Calculated properties

Ge, F in an interstitial position paired with S on a lattice site, at the experimental lattice parameters, charge state +1, C_3v symmetry; DFT-HSE06 (remark: the cell may be too small); bond length r(F–Ge) at the defect centre (64-site cell, one-point Brillouin-zone sampling) 1.887 Å; mean S–Ge distance over 3 neighbors of the defect S atom in a 64-site cell with one k-point 2.444 Å